DFT results

[r2SCAN meta-GGA] Pd2BiSb (space group Pbcm): formation enthalpy = -0.37 eV/atom